First-principles data

Within TM, Nb2SSe3 (space group P-6m2) is found to have a density of states within about 0.4 eV of the Fermi level of 0.728 states/eV per atom. Within mBEEF, monoclinic Cr2Nb2Ti3 (space group C2/m) (remark: doubtful: it includes the strain energy of another functional's geometry) is found to have a formation energy of 0.2 eV/atom. Within r2SCAN+rVV10, the (11-20) surface of kotulskite (palladium monotelluride) (12.5 Å slab) is found to have a density of states within about 0.2 eV of the Fermi level of 0.459 states/eV per atom. Within MS0, Zn substituting for Bi (site 3 of 3) in monoclinic InBi3S6 (space group Cm) (1 out of 9) (remark: doubtful: the moment doesn't fit the electron count, so bands are partly filled on this k-mesh) is found to have a net spin moment of the cell of 0.655 μB and a largest spin moment on one atom of 0.066 μB. a (110)-oriented monoclinic Hf3Ba2O8 surface (space group C2/m) (5.7 Å slab) was studied in r²SCAN, where its electron affinity equals 1.3 eV. Within GGA-PBEsol, a (11-20)-oriented film of VWZr2C4 (ca. 8 Å thick, outermost zirconium exchanged for hafnium) is found to have a work function of 3.8 eV. Within GGA-PBEsol, Si substituting for As in Sr2SbSnAs (space group P-1) (1 in 6) is found to have a substitution energy of 2.2 eV. Within r²SCAN, Re substituting for Mn in tetragonal Au2MnMg (space group P4/mmm) (1 out of 8) (remark: doubtful) is found to have a density of states within about 0.4 eV of the Fermi level of 0.386 states/eV per atom, a spin polarisation near the Fermi level of -12.70 %, a net spin moment of the cell of 29.23 μB and a largest spin moment on one atom of 4.341 μB. Pt substituting for Ir (site 2 of 3) in orthorhombic CoIr2Mo (space group Amm2) (1 out of 16) was studied in r2SCAN+rVV10, where its density of states within about 0.4 eV of the Fermi level equals 0.587 states/eV per atom, its spin polarisation near the Fermi level equals 12.69 %, its net spin moment of the cell equals 10.72 μB and its largest spin moment on one atom equals 1.593 μB. Within GGA-PBEsol, rhombohedral Ni3PtCo (space group R3m) is found to have a lowest optical phonon at the zone centre (negative if imaginary) of 67.53 cm⁻¹. hexagonal AlHf2 (space group P6_3/mmc) was studied in HSE, where its volume equals 20 Å³/atom. The (11-20) surface of YCuS2 (space group P3m1) (3.9 Å film) was studied in r²SCAN, where its mean distance to the nearest neighbour equals 2.324 Å, its distance between the film's outermost nuclei equals 2.521 Å and its shortest distance between two atoms equals 2.234 Å.